Q: What does r²SCAN give for RhPS (P213)?
A: The electron polaron mass is 1.6 m_e.

Q: What does r2SCAN+rVV10 and r2SCAN give for Na4HgP2 (R-3m)?
A: The electron polaron mass is 1.0 m_e.

Task: estimate the r2SCAN+rVV10 and r2SCAN result for Sr3AsN (Imma).
Answer: electron polaron mass 0.50 m_e and hole polaron mass 1.0 m_e

Task: estimate the r²SCAN result for rhombohedral Ba4Nb2WO12 (R3m, rhombohedral).
Answer: electron polaron mass 3.1 m_e